Simulation summary

compound; space group; system; functional; enthalpy of formation [eV atom⁻¹]; expt.
cubic Ag6HgO8; Fm-3m, no. 225; -; r²SCAN; -0.14; -
orthorhombic Tl7Ni2F11; Imm2, no. 44; -; r2SCAN+U; -2.02; -
cubic LiSnBi; F-43m, no. 216; -; r²SCAN; -0.16; -
brownmillerite-type Sr2Fe2O5; Ima2, no. 46; -; r2SCAN+U; -2.42; formation enthalpy -509.6 kcal/mol (298 K)
triclinic RhVO4; P-1, no. 2; -; r²SCAN; -1.82; -
CuMn2Cr2Se6; R-3; -; r²SCAN; -0.71; -
orthorhombic Zr3N3TeF; Cmcm, no. 63; -; r2SCAN+rVV10; -2.10; -
tetragonal SrCu2O2; I4/mmm, no. 139; -; r²SCAN; -1.43; -
rhombohedral Pb2MgTeO6; R-3, no. 148; -; r2SCANh; -1.60; -
LaMnSnF; P4/nmm; -; r2SCAN+rVV10; -1.86; -
orthorhombic Cs2AgAu; Cmcm, no. 63; -; r²SCAN; -0.16; -
orthorhombic K2CoH7; Imm2, no. 44; -; GGA-PBE; -0.18; -
orthorhombic FeSbS; Fdd2, no. 43; spin-unpolarized; GGA-PBE; -0.34; -
triclinic Tl4TeO3; P-1, no. 2; -; r2SCAN+rVV10; -0.80; -
tetragonal LiCo2AlO4; P-42m, no. 111; -; r2SCAN+U; -2.09; -
monoclinic LiSi2N3; Cc, no. 9; -; GGA-PBE; -1.07; -
Ta3Ni4; I4/mmm; -; r²SCAN; -0.27; -
orthorhombic GdTa3Ge; Pmmn, no. 59; -; r²SCAN; -0.35; -
Mn9Se8Br2; P2; -; r2SCAN+rVV10; -0.90; -
hexagonal HfZr2TaAl3; P-6m2, no. 187; -; r²SCAN; -0.40; -
hexagonal Y3Ni13B2; P6/mmm, no. 191; -; r²SCAN; -0.41; -
triclinic Ca2Mg(PO4)2·2H2O; P-1, no. 2; -; HSE; -2.35; -
AgCoF3; Pnma; -; r2SCAN+U; -1.89; -
monoclinic Lu3Te4; C2/m, no. 12; -; r2SCAN+D4; -1.51; -
orthorhombic Sc3Sn2; Pnma, no. 62; -; r²SCAN; -0.63; -
rhombohedral Tl2Ba2O3; R-3m, no. 166; -; r2SCAN+rVV10; -1.91; -
SrAu4In4; P4/nbm; -; r²SCAN; -0.43; -
orthorhombic NbReSi; Pnma, no. 62; -; GGA-PBE; -0.43; -
LaYMn4; F-43m; -; r²SCAN; -0.01; -
monoclinic GdCu2I5; C2/c, no. 15; -; r²SCAN; -0.89; -
triclinic PtSi3P2; P1, no. 1; -; r²SCAN; -0.46; -
rhombohedral CsTmO2; R-3m, no. 166; -; r²SCAN; -2.94; -